1. Ru(0001) with one hcp-bound O atom per four top-layer Ru atoms (2×2 periodicity), surface Ru atom (bonded to O and 9 Ru, and to Br of the adsorbate; 1.1 Å below the adsorbate-free surface's top heavy atom; one of 3 alike) beside adsorbed atomic Br, adsorbed at an areal density of 0.99/nm²: r2SCAN on r2SCAN+rVV10 geometries ground-state partial charge on Ru from Bader analysis 0.30 e, q_Bader(Ru) with the core hole (hole charge included) -0.02 e
2. α-cristobalite SiO2 (101) with silanol number α_OH = 4.9 nm⁻² (single silanols), Ru atom (in C5H5Ru; bonded to 5 C, and to 2 O of the surface) of the adsorbed product of the step O-H* + RuCp2 → O-Ru(C5H5)* + CpH, adsorbed at an areal density of 0.61/nm²: r2SCAN on r2SCAN+rVV10 geometries (remark: the product may have lower forms) ground-state partial charge on Ru from Bader analysis 0.80 e, q_Bader(Ru) with the core hole (hole charge included) 0.68 e, change in adsorbate Bader electron population from the ground state to the core-hole state (overestimates electron transfer) 0.27
3. clean RuAl(110) surface, surface Ru atom (bonded to 6 Al and 4 Ru, and to C of the adsorbate; 0.1 Å above the adsorbate-free surface's top heavy atom) beside intact adsorbed CO, adsorbed at an areal density of 1.00/nm²: r2SCAN on r2SCAN+rVV10 geometries ground-state partial charge on Ru from Bader analysis -1.50 e, q_Bader(Ru) with the core hole (hole charge included) -1.44 e
4. additional ruthenium atom in the amorphous Al3O3N matrix, charge state q = +1, lowest-energy site per supercell, averaged over supercells: r2SCAN (remark: a learned potential made the glass) Bader charge on the Ru atom 0.36 e, net spin moment 1 Bohr magnetons